Q: What does PBEsol give for SnGe₅N₈ (F-43m)?
A: The C44 is 193.7 GPa, the VRH Poisson's ratio is 0.241, the empirical-model Hv is 20.74 GPa, the v_L (polycrystal) is 7.754 km/s, the transverse wave speed c_T in a polycrystalline solid is 4.529 km/s and the Debye temperature from elastic constants is 682.5 K.

Q: What does MACE-MPA-0 (machine-learned potential) give for Sc2Te (P4/nmm)?
A: The C44 is 30.72 GPa, the VRH Poisson's ratio is 0.236, the v_L (polycrystal) is 4.184 km/s, the transverse wave speed c_T in a polycrystalline solid is 2.460 km/s and the Debye temperature from elastic constants is 273.5 K.

Task: estimate the PET-OMAD-S+D3(BJ) (machine-learned potential) result for InGeTe₃ (R-3).
Answer: C44 13.86 GPa and VRH Poisson's ratio 0.307

Task: estimate the MACE-MPA-0 (machine-learned potential) result for Zr2NbPd (P4/mmm).
Answer: C44 32.34 GPa, VRH Poisson's ratio 0.369, v_L (polycrystal) 4.617 km/s, transverse wave speed c_T in a polycrystalline solid 2.106 km/s and Debye temperature from elastic constants 262.4 K

Q: What does PBEsol give for AgGa3As2Se2 (P-4m2)?
A: The C44 is 32.03 GPa, the VRH Poisson's ratio is 0.313, the v_L (polycrystal) is 4.271 km/s, the transverse wave speed c_T in a polycrystalline solid is 2.229 km/s and the Debye temperature from elastic constants is 258.9 K.

Q: What does SevenNet-0 (machine-learned potential) give for SrCaAu2Al2 (P-3m1)?
A: The C44 is 15.88 GPa, the VRH Poisson's ratio is 0.342, the v_L (polycrystal) is 3.211 km/s, the transverse wave speed c_T in a polycrystalline solid is 1.575 km/s and the Debye temperature from elastic constants is 181.9 K.

Q: What does HSE06 give for NbOsSb (F-43m)?
A: The C44 is 87.74 GPa, the VRH Poisson's ratio is 0.317, the v_L (polycrystal) is 5.323 km/s, the transverse wave speed c_T in a polycrystalline solid is 2.756 km/s and the Debye temperature from elastic constants is 341.1 K.

Q: What does HSE06 give for IrCo₇ (Fm-3m)?
A: The C44 is 147.8 GPa, the largest local magnetic moment (spin contribution) is 2.159 μ_B, the VRH Poisson's ratio is 0.258, the v_L (polycrystal) is 5.346 km/s, the transverse wave speed c_T in a polycrystalline solid is 3.055 km/s and the Debye temperature from elastic constants is 439.5 K.

Task: estimate the PBEsol result for SrHfNiAs₂ (I-4m2).
Answer: C44 21.42 GPa, VRH Poisson's ratio 0.323, v_L (polycrystal) 3.795 km/s, transverse wave speed c_T in a polycrystalline solid 1.942 km/s and Debye temperature from elastic constants 235.2 K

Q: What does PBEsol+D3(BJ)-ATM+SOC give for Fr₂TlInI₆ (Fm-3m)?
A: The C44 is 3.61 GPa, the VRH Poisson's ratio is 0.338, the v_L (polycrystal) is 2.198 km/s, the transverse wave speed c_T in a polycrystalline solid is 1.088 km/s and the Debye temperature from elastic constants is 103.4 K.

Q: What does PBEsol give for β-cristobalite silicon dioxide (I-42d)?
A: The C44 is 19.69 GPa, the highest zone-center phonon frequency of the computed cell is 1109 cm⁻¹, the VRH Poisson's ratio is 0.043, the v_L (polycrystal) is 5.227 km/s, the transverse wave speed c_T in a polycrystalline solid is 3.611 km/s and the Debye temperature from elastic constants is 470.9 K.
Measurements on SiO2 (amorphous) find a Poisson's ratio of 0.17, a transverse speed of sound of 3764 m/s, or 3.764 km/s (293 K) and a Debye temperature of 494 K (from elastic constants, calculated from average sound velocity). Measurements on SiO2 (quartz, P3121) find a longitudinal speed of sound of 5.73 km/s (natural).

Q: What does MACE-MPA-0 (machine-learned potential) give for Hg₃Mn₃Se₄Te₂ (P3m1) (remark: not the ground state)?
A: The C44 is 11.35 GPa, the VRH Poisson's ratio is 0.353, the v_L (polycrystal) is 3.066 km/s, the transverse wave speed c_T in a polycrystalline solid is 1.462 km/s and the Debye temperature from elastic constants is 156.0 K.

Task: estimate the PBEsol result for Mg2YAg (F-43m).
Answer: C44 39.45 GPa, VRH Poisson's ratio 0.304, v_L (polycrystal) 4.377 km/s, transverse wave speed c_T in a polycrystalline solid 2.323 km/s and Debye temperature from elastic constants 277.6 K

Q: What does PET-MAD-S 1.6 (machine-learned potential) give for Cd₂CuInS₄ (I-42m)?
A: The C44 is 30.24 GPa, the VRH Poisson's ratio is 0.361, the v_L (polycrystal) is 4.365 km/s, the transverse wave speed c_T in a polycrystalline solid is 2.033 km/s and the Debye temperature from elastic constants is 238.9 K.

Task: estimate the PBEsol result for Hf₂TiN₂ (R-3m).
Answer: C44 112.0 GPa, VRH Poisson's ratio 0.260, v_L (polycrystal) 5.689 km/s, transverse wave speed c_T in a polycrystalline solid 3.242 km/s and Debye temperature from elastic constants 459.1 K

Task: estimate the PET-OMAD-S (machine-learned potential) result for PdCu2Ag (P4/mmm).
Answer: C44 83.17 GPa, VRH Poisson's ratio 0.353, v_L (polycrystal) 4.514 km/s, transverse wave speed c_T in a polycrystalline solid 2.150 km/s and Debye temperature from elastic constants 302.5 K